Computed values

Calculations on CdZn2S3 (P3m1) ((0001) biaxial strain, ε_∥ = +2.4%, ε_⊥ = 0) with Stillinger-Weber (force field) yield an E(ε) − E(0) of 14.82 meV atom⁻¹ and an average in-plane stress (tensile positive) of 4.478 GPa.
With TPSS, we obtain for orthorhombic tantalum(V) nitride an electron band mass of 0.41 mₑ.
With PBE, we obtain for RuMoN2 (P4/mmm) an electronic density of states near the Fermi level (within about 0.2 eV) of 0.870 states/eV per atom and an average Fermi velocity of 3.275 10⁵ m/s.
With PET-OMAD-S (machine-learned potential), we obtain for GaB2As2Sb (P3m1) an arithmetic mean of the Voigt and Reuss shear moduli of 56.42 GPa, a Young's modulus (Voigt–Reuss–Hill average) of 140.2 GPa, a C11 of 165.6 GPa, a C12 of 52.20 GPa, a C13 of 44.19 GPa and a C33 of 205.9 GPa.
With revPBE, we obtain for Ti2CrMoAl12 (P4/mmm) a net magnetization of 0.1 μB per atom.
In experiments on NaPb (I41/acd), the formation enthalpy is -45.9 kJ/mol (298 K). Calculations on NaPb (R-3m) with optB88-vdW yield a formation energy of -0.1 eV atom⁻¹.
As measured, unstrained CsCl (Pm-3m) has a static permittivity of 7.2 (infrared reflectivity oscillator fit). With PBE, we obtain for alpha-cesium chloride ((001) biaxial strain, ε_∥ = +1.5%, ε_⊥ = 0) a static dielectric constant of 12.
Calculations on HfZr2NbN4 (R3m) (-1.5% [0001] uniaxial strain) with PBEsol yield a cell volume per atom of 11 Å^3/atom.